DFT results

Bi2CdO5 (space group Pbca) by r2SCAN => magnetic moment 0.00 μB per atom
Ga2SiSe (space group Pna21, #33) by r²SCAN+rVV10 => magnetic moment 0.00 μB per atom